With PBEsol, we obtain for La$_{3}$SnO [Imm2] a longitudinal acoustic velocity (polycrystalline average) of 3.520 km s⁻¹, a transverse elastic wave velocity in the polycrystal of 1.783 km s⁻¹ and a θ$_{D}$^el of 198.6 K.

With PBEsol, we obtain for aluminium sulphide [C2/m] (remark: without LO-TO splitting) a maximum zone-center phonon frequency (no LO-TO splitting) of 489 cm^-1.

With MGGAC, we obtain for GeSeSO$_{8}$ [Cm] (remark: doubtful) a hole eff. mass (directional harmonic avg.) of 3.907 m_0.

Calculations on CaMgZn$_{2}$Bi$_{2}$N$_{6}$ [P1] with r2SCAN+D3(BJ)-ATM yield a m$_{e}$* of 0.09 m_0.